Calculated properties

[HSE06] low-density amorphous InGaZnO4 (mass density 5.53 g/cm³) containing an O_i defect, site whose q = 0 relaxed structure is a peroxide, cation distances 1.96 Å (Zn) and 2.13 Å (In) for one O, 2.18, 2.24 and 2.33 Å (all In) for the other (remark: a learned potential made the glass; not checked against measurements, and a related check on crystals missed; the RPA puts such levels lower in energy; one site in one model; includes a lasting rearrangement of the glass): transition level below conduction band (0/-2) = 0.91 eV
[r²SCAN] one F atom replacing one O atom in amorphous In-Ga-Zn oxide (In:Ga:Zn atomic ratio 3:2:1), host O site with Ga/Zn/Zn/In neighbours originally at 1.87/2.04/2.09/2.10 Å (remark: a learned potential made the glass; not checked against measurements; one site in one model; one of its charges may have a lower form; in a larger cell the conduction band may take its electrons; includes a lasting rearrangement of the glass): transition level below conduction band (+1/-1) = -1.28 eV
[r²SCAN] one N atom replacing one O atom in amorphous In-Ga-Zn oxide (In:Ga:Zn atomic ratio 2:1:3), on an O site originally bonded to Ga (1.86 Å), Zn (1.95 Å), Ga (1.95 Å) (remark: a learned potential made the glass; not checked against measurements, and a related check on crystals missed; the RPA puts such levels lower in energy; one site in one model): transition level below conduction band (+1/-1) = 0.39 eV
[HSE06] N on O's site in amorphous Ga-Zn oxide (Ga:Zn = 2:1), mean over 7 sites with 2 Ga + 1 Zn around the replaced O (remark: a learned potential made the glass; not checked against measurements, and a related check on crystals missed; a single hole may be bound too weakly): transition level below conduction band (+1/0) = 1.53 eV, transition level below conduction band (0/-1) = 1.15 eV, transition level above valence band (+1/0) = 1.61 eV, transition level above valence band (0/-1) = 1.99 eV
[HISS] oxygen vacancy in amorphous In–Zn–O (In:Zn = 1:1), site-averaged (remark: a learned potential made the glass; not checked against measurements; leaves out sites that trap nothing, so probably too deep for the whole film; some of its traps are shallow in r2SCAN, and may ionise in a larger cell): transition level below conduction band (+2/0) = -0.01 eV, transition level below conduction band (+2/0, after any downhill hop at each charge) = -0.18 eV
[HISS] substitutional F on the O site in amorphous Ga-Zn-O (Ga:Zn = 1:2), O site with Ga–O = 1.77 Å and Zn–O = 1.90, 1.96 Å before defect formation (remark: a learned potential made the glass; not checked against measurements; one site in one model; the ion has left its site, so it's more like an interstitial near a neutral vacancy): transition level below conduction band (+1/-1) = -0.15 eV
[r²SCAN] a-In-Ge-O (In:Ge = 5:1) containing an H_i defect, model 3 (155 atoms/cell) (remark: a learned potential made the glass; not checked against measurements; the RPA puts such levels lower in energy): transition level below conduction band (+1/-1, between each charge's most stable site, counting only the hydride at -1) = -1.29 eV, transition level below conduction band (+1/-1, between each charge's most stable site) = -0.86 eV
[DD-RSH-CAM] HfZrO4 (Cmmm, #65), tantalum on the hafnium site (TaHf) (remark: spin-orbit coupling matters here, and is left out; less sure for a partly filled d or f shell; the carriers may be the host's own; a charge may not be stable; this method missed its lab check): transition level below conduction band (0/-1) = 0.64 eV, transition level below conduction band (-1/-3) = 0.44 eV
[dielectric-dependent range-separated hybrid r2SCAN] Nb on N's site in free-standing monolayer h-BN (remark: the conduction band edge is a weakly bound state; such values missed their lab check): transition level below conduction band (+2/+1) = 7.73 eV
[HISS] interstitial O in amorphous In-Ga-Zn oxide (In:Ga:Zn = 5:1:6), at a site where it rests at charge 0 as a peroxide ion, with O bonded to Ga at 1.88 Å, In at 2.37 Å, and O bonded to Zn at 2.01 Å, Zn at 2.12 Å, In at 2.36 Å (remark: a learned potential made the glass; not checked against measurements, and a related check on crystals missed; a single hole may be bound too weakly; one site in one model; includes a lasting rearrangement of the glass): transition level below conduction band (0/-1) = 1.34 eV, transition level above valence band (0/-1) = 1.69 eV
[HSE06] substitutional Cl on the O site in amorphous In-Ga-O (In:Ga = 1:5), site-averaged (remark: a learned potential made the glass; not checked against measurements; some of its traps are shallow in r2SCAN, and may ionise in a larger cell): transition level below conduction band (+1/-1) = -0.53 eV
[HISS] a-In-Ga-O (In:Ga = 1:1) containing an O_i defect, site whose q = 0 optimized structure is a peroxide, cation distances 1.94 Å (Ga) and 2.27 Å (In) for one O, 1.89 and 2.07 Å (both Ga) for the other (remark: a learned potential made the glass; not checked against measurements, and a related check on crystals missed; one site in one model): transition level below conduction band (0/-2) = 1.05 eV, transition level above valence band (0/-2) = 2.56 eV
[r²SCAN] a-In-Sn-O (In:Sn = 9:1) containing an H_i defect, model 1 (153 atoms/cell) (remark: a learned potential made the glass; not checked against measurements; the RPA puts such levels lower in energy): transition level below conduction band (+1/-1, between each charge's most stable site, counting only the hydride at -1) = -1.67 eV, transition level below conduction band (+1/-1, between each charge's most stable site) = -1.32 eV